Formula & Space group & System & Method & Density of states within about 0.2 eV of the Fermi energy [states/eV per atom] \\
\hline
Zr$_4$CN$_3$(11-20) & R-3m, rhombohedral & 8.2 Å film & GGA-PBE & 0.449 \\